{"compound": "MnGa2S2Se2", "space_group": "P1, no. 1", "method": "r2SCAN+rVV10", "largest single-site spin moment (m_max) [μB]": 4.361}
{"compound": "Pb2FeNbO6", "space_group": "Fm-3m, no. 225", "observed": "PbFe0.5Nb0.5O3 (alloy, rhombohedral perovskite, R3): ordered moment = 0.8 μB (polycrystal, for Fe, 77 K, neutron diffraction)", "method": "r²SCAN", "largest single-site spin moment (m_max) [μB]": 4.137}